Simulation summary

Boltzmann equation in the hybrid HSE06, with Te's mass set to 32.1 predicts that antifluorite Li<sub>2</sub>Te (temperature: 300, grain: 20, mass of: Te, mass: 32.1) has an average lattice thermal conductivity at 300 K for a grain size of 20 nm (BTE, HSE06, atomic mass of one element changed) of 3.76 W/(m K).

Boltzmann equation in the hybrid HSE06, with Al's mass set to 45 predicts that AlB<sub>2</sub>O<sub>6</sub>Sc in R-3 (temperature: 300, grain: 20, mass of: Al, mass: 45.0) has an average lattice thermal conductivity at 300 K for a grain size of 20 nm (BTE, HSE06, atomic mass of one element changed) of 7.37 W/(m K).

Boltzmann equation in the hybrid HSE06, with Mg's mass set to 118.7 predicts that MgSn(BO3)2 in R-3 (temperature: 300, grain: 20, mass of: Mg, mass: 118.7) has an average lattice thermal conductivity at 300 K for a grain size of 20 nm (BTE, HSE06, atomic mass of one element changed) of 4.11 W/(m K).